* ZrO2 in P42/nmc, -3% biaxial strain in the (110) plane: GGA-PBE strain perpendicular to the (110) plane 1.222 %
* LaCuOSe in P4/nmm, (110) biaxial strain, ε = -2%: GGA-PBE (remark: doubtful) strain perpendicular to the (110) plane 1.739 %
* KHF2 in I4/mcm, (110) biaxial strain, ε = +2.4%: DFT-LDA strain perpendicular to the (110) plane -1.505 %
* Mo2Co2Ni in I4/mmm, (110) biaxial strain, ε = +0.75%: GGA-PBEsol strain perpendicular to the (110) plane -1.108 %
* tetragonal YOCl, (110) biaxial strain, ε = +3%: GGA-PBE strain perpendicular to the (110) plane -1.608 %
* ZrTi3O8 in P-4m2, (110) biaxial strain, ε = -1.2%: r2SCAN meta-GGA strain perpendicular to the (110) plane 1.347 %
* WMoCuAl5 in P4/mmm, +3% biaxial strain in the (110) plane: GGA-PBE strain perpendicular to the (110) plane -0.756 %
* SrHfO3 in P4/mbm, (110) biaxial strain, ε = -1.5%: GGA-PBEsol strain perpendicular to the (110) plane 0.784 %
* ThAu2Al2 in P4/nmm, +1.5% biaxial strain in the (110) plane: r2SCAN meta-GGA strain perpendicular to the (110) plane -1.367 %
* tetragonal TiH2, (110) biaxial strain, ε = +1%: GGA-PBEsol strain perpendicular to the (110) plane -1.677 %
* HfSnSi2O8 in I-4m2, (110) biaxial strain, ε = +2%: GGA-PBEsol strain perpendicular to the (110) plane -2.360 %
* Mg2CdZnSe4 in P4/mmm, (110) biaxial strain, ε = -1.5%: r2SCAN meta-GGA strain perpendicular to the (110) plane 1.057 %